First-principles data

GeSi2(11-20) surface (P3m1), 7.9 Å film, hydrogen-capped | PBE | ionization energy: 4.68 eV
wurtzite AlSb (P63mc), (10-10) surface, 11.3 Å film | PBEsol | ionization energy: 4.88 eV [measured: AlSb (phase not stated): ionisation energy = 5.22 eV (photothreshold)]
wurtzite aluminum nitride(10-10) surface (P63mc), 8.1 Å film | r²SCAN | ionization energy: 5.84 eV [measured: AlN (P63mc): ionisation energy = 9.5 eV (air-exposed epitaxial film, unchanged after sputter and anneal, synchrotron ARUPS)]
β-zirconium diiodide, 2D sheet, 1 layer | r²SCAN+rVV10 | ionization energy: 4.34 eV